First-principles data

formula & case & method & WF [eV] \\
\hline
Sc4FeGa & (010) surface slab, thickness ≈ 12 Å, indices referred to the ordered cell, Mg substituted for the outermost Sc & DFT (PBEsol) & 3.63 \\